DFT results

crystal  symmetry  theory  result
C10H10F2N2O4  P2_1, monoclinic  r²SCAN+rVV10 shifted to the HSE06 gap  refractive index at 589 nm at 43° to the c axis 1.52; n (E ∥ b, λ = 589 nm) 1.70; refractive index for 589 nm light polarised at an angle of 36° to the a-axis 1.82
Rh5Ho8C12  C2/m, monoclinic  r²SCAN  Fermi-level density of states 0.19 per eV per atom
Fe2Pb3F12  P-1, triclinic  r²SCAN+U  number of 6s electrons per lead atom in filled states 1.9; centre of gravity of the occupied Pb 6s states with respect to the top of the valence band -4.03 eV; number of 6p electrons per lead atom in filled states 0.7; centre of gravity of the occupied Pb 6p states with respect to the top of the valence band -2.97 eV; number of 3d electrons per iron atom in filled states 5.5; centre of gravity of the occupied Fe 3d states with respect to the top of the valence band -5.46 eV
AlBa2SbAs  P2_1/m, monoclinic  r²SCAN+rVV10  shortest Al–As bond length 2.35 Å; shortest Al–Sb bond length 2.71 Å; shortest Ba–As bond length 3.11 Å
InPdCoZr  F-43m, cubic  r²SCAN  C11 192 GPa; C12 120 GPa; C44 88.6 GPa
Ag4LaCa  Imm2, orthorhombic  r²SCAN  electric field gradient Vzz at Ca -0.28 ×10²¹ V/m²; electric field gradient asymmetry η at the calcium nucleus 0.03; absolute value of eQV_zz/h at the calcium nucleus 0.275 MHz; maximum calcium nuclear quadrupole resonance (NQR) frequency 0.059 MHz; electric field gradient Vzz at La -3.39 ×10²¹ V/m²; electric field gradient asymmetry η at the lanthanum nucleus 0.33
Ni3Li2SbO8  R-3, rhombohedral  r²SCAN+U  Curie transition temperature 27 K; magnetic ordering temperature in the mean-field approximation 33 K; Weiss temperature 33 K; magnon band width 30 meV; magnon stiffness constant D 75 meV Å²; micromagnetic exchange constant 0.63 pJ/m
Na3Cl  P4/mmm, tetragonal  r²SCAN+rVV10  formation energy from the elements -0.93 eV atom⁻¹
AuPd8Se2  Cm, monoclinic  r²SCAN  C46 8.4 GPa
TiMnBa2O6  R-3m, rhombohedral  r²SCAN+U  mean Ba Bader volume 21.3 Å^3; mean Mn Bader volume 6.7 Å^3; mean Ti Bader volume 6.8 Å^3; mean O Bader volume 12.4 Å^3
C16H4N2S2F6  P-1, triclinic  r²SCAN+rVV10  conduction-band effective mass at 13° from the a axis 9.3 m₀; effective electron mass at 13° to the b* axis 15 m₀
PuPbCs2Se4  P2/m, monoclinic  r²SCAN+rVV10  number of 5p electrons per cesium atom in filled states 6.0; centre of gravity of the occupied Cs 5p states with respect to the top of the valence band -8.67 eV; number of 6s electrons per lead atom in filled states 1.9; centre of gravity of the occupied Pb 6s states with respect to the top of the valence band -6.67 eV; number of 6p electrons per lead atom in filled states 1.6; number of 6d electrons per plutonium atom in filled states 2.3
Li4FeAsO6  C2  r²SCAN+U  n-type DOS effective mass 12 m₀; NC (300 K) 1e+21 cm^-3; splitting between the lowest CB and the next like-spin CB 0.06 eV; effective mass (holes) 5.0 m₀; hole DOS effective mass 6.4 m₀; effective DOS Nv (T = 300 K) 4.1e+20 cm^-3
SrMg2Sn2  P21/m  r²SCAN  interband imaginary permittivity ε″ at 3 eV 22; interband imaginary permittivity ε″ at 5 eV 4.4
Y2MgAg2  P4/mbm  r²SCAN  electric field gradient Vzz at Ag 7.17 ×10²¹ V/m²; electric field gradient asymmetry η at the silver nucleus 0.12
GaTiSe3  Pnma  r²SCAN+rVV10  absolute value of eQV_zz/h at the titanium nucleus 18.9 MHz; maximum titanium nuclear quadrupole resonance (NQR) frequency 3.91 MHz